DFT results

diamond cubic elemental silicon in No. 227, zinc–vacancy pair, -2 charge state, spin-1, near-C_3v symmetry by PBEsol on HSE06 geometries => total silicon spin population 1.97 electrons, total zinc spin population 0.03 electrons